DFT results

- hydroxylated α-Al<sub>2</sub>O<sub>3</sub>(1-102) (4.1 terminal OH/nm², 4.1 bridging OH/nm²), Al atom (in C2H6Al; bonded to 2 C, and to 2 O of the surface) of reacted AlMe3 (split into C2H6Al (on Al and O) and CH3 (on Al)), adsorption density 0.82 nm⁻²: r2SCAN on r2SCAN+rVV10 geometries (remark: other products may be lower) Bader effective charge of aluminum in the ground state 2.38 e, Bader atomic charge q(Al) in the core-hole final state, hole charge counted 2.57 e, number of electrons gained by the adsorbate on core-hole formation from Bader analysis, which overestimates the charge transfer 0.29